Calculated properties

Calculations on the trigonal NiCo$_{2}$Si$_{6}$(11-20) surface [P-3m1] (5.7 Å film) with GGA-PBE yield a surface energy σ of 1.62 J m-2.

With GGA-PBE, we obtain for the orthorhombic Ni$_{2}$GeSi(100) surface [Pmn2$_{1}$] (5.1 Å film) a surface energy σ of 1.53 J m-2.

With r²SCAN, we obtain for the trigonal Al$_{2}$GaP$_{2}$As(11-20) surface [P3m1] (3.9 Å film) (remark: doubtful: it includes the strain energy of another functional's geometry) a surface energy σ of 0.72 J m-2.

With MACE-MPA-0 (machine-learned potential), we obtain for the orthorhombic Fe$_{2}$BaS$_{3}$(110) surface [Cmcm] (13.2 Å film) a surface energy σ of 0.31 J m-2.